{"compound": "orthorhombic Na2PtO2 (011) with a cuprite Cu2O (111) overlayer", "method": "r²SCAN+rVV10", "work of separation W_sep [J m⁻²]": 1.12, "shortest interfacial contact distance [Å]": 1.92, "interfacial dipole shift [eV]": 2.57}